Calculated properties

With HSE06 hybrid DFT, we obtain for MgZnGe (space group P6$_{3}$/mmc) a B$_{0}$ of 55 GPa.
Calculations on Cd2Be3S5 (space group I-4m2) with MACE-MPA-0 (machine-learned potential) yield a B$_{0}$ of 69 GPa.
With SevenNet-l3i5 (machine-learned potential), we obtain for Sc$_{5}$Co$_{4}$Ga (space group P4/mmm) a B$_{0}$ of 104 GPa.
Calculations on C$_{16}$H$_{10}$HgN$_{4}$O$_{2}$ (space group P$\bar{1}$) with rVV10 yield a B$_{0}$ of 19 GPa.